| Compound | Symmetry | Functional | Energy of formation [eV/atom] |
|---|---|---|---|
| CdNi<sub>6</sub>Ti | P4/mmm, No. 123 | N12 | -0.21 |